Computed values

Compound & Symmetry & Case & Functional & Remark & Result \\
\hline
Σ3 (441)//(225) asymmetric [1-10] tilt boundary of a rock-salt TiN bicrystal & - & - & RPBE & not checked against measurements; the cut leaves faces that lie above the crystal's plain ones & separation work 3.70 J/m² \\
InAs & - & Re$_\text{In}$, dopant-favourable growth limit, (Δμ_Re, Δμ_In) = (0, -0.55) eV with respect to the elements & r2SCAN+rVV10 with HSE06 band edges & not checked against measurements & defect formation energy at the valence band maximum (q = +2) 2.12 eV; defect formation energy at the valence band maximum (q = +1) 2.25 eV; defect formation energy at the valence band maximum (q = 0) 2.65 eV; defect formation energy at the valence band maximum (q = -1) 3.71 eV; formation energy (E$_F$ = E$_g$/2) 2.46 eV \\
LuIrSi & Pnma & r2SCAN-relaxed structure, b < a < c & r2SCAN + SOC + Boltzmann transport with a constant mean free path & the same calculation in r2SCAN missed its lab check; the mean Hall coefficient's sign depends on the scattering that is assumed & low-field Hall coefficient R$_0$ for H ∥ a at T = 295 K 4.47 ×10⁻¹⁰ m³/C; ordinary R$_H$ (B ∥ b, B → 0, 295 K) 1.35 ×10⁻¹⁰ m³/C; ordinary Hall resistivity per unit field ρ$_H$/B at 295 K for weak B along c (negative for electron-like conduction) -12.8 ×10⁻¹⁰ m³/C; directionally averaged low-field Hall coefficient R$_0$ at T = 295 K -2.34 ×10⁻¹⁰ m³/C \\
clean W(110) & - & reaction SiH2(NEt2)2 → SiH(NEt2)2* + H* (SiH2(NEt2)2 = bis(diethylamino)silane), lateral cell area 1.13 nm², under 10 Pa of gas & transition-state theory on r2SCAN+rVV10 & this method missed its lab check on sticking probabilities; assumes that the H is carried off; crowded by its periodic images & log10(net TOF / s⁻¹) at 150 °C, without competing reactions 4.3; log10(net TOF / s⁻¹) at 250 °C, without competing reactions 4.2; log10(net TOF / s⁻¹) at 350 °C, without competing reactions 4.2; log10(net TOF / s⁻¹) at 450 °C, without competing reactions 4.2 \\